Calculated properties

With HSE06 hybrid DFT, we obtain for an In vacancy defect in bixbyite In2O3 (charge +1, spin 1, on the In site with 6 O at a mean 2.19 Å, about C1 symmetry, nucleus: In with 6 O at 2.07 to 2.29 Å, 2.29 Å from the atom with the most spin) (remark: a lower, rearranged state exists; the state is in doubt; the isotropic part lacks core polarization) a principal ¹¹⁵In hyperfine coupling constant of smallest magnitude of -35.5 MHz, an A(¹¹⁵In) principal value (second largest in magnitude) of -35.9 MHz and an A(¹¹⁵In) principal value (largest in magnitude) of -37.4 MHz. With HSE06 hybrid DFT, we obtain for Al on Ga's site next to Zn on Ga's site in InGaZnO4 in P2/m (Ga and Zn ordered in rows, charge 0, spin 1/2, about Cs symmetry, nucleus: In with 6 O at 2.15 to 2.23 Å, 4.42 Å from the atom with the most spin, mean of 2 alike) (remark: the isotropic part lacks core polarization) a principal ¹¹⁵In hyperfine coupling constant of smallest magnitude of -13.6 MHz, an A(¹¹⁵In) principal value (second largest in magnitude) of -15.3 MHz and an A(¹¹⁵In) principal value (largest in magnitude) of -15.5 MHz.